1. Cd$_{2}$ZnF$_{6}$ (space group #164): GW (G0W0@PBEsol) calculated band gap 5.45 eV